Calculated properties

GGA-PBE run on AsSi₂TaO₈ [#119] finished: volume = 10.8 Å³/atom
GGA-PBEsol run on Ba₂SrSi₆ [#164], under biaxial strain of -1.5% in the (10-10) plane finished: calculated band gap = 0.00 eV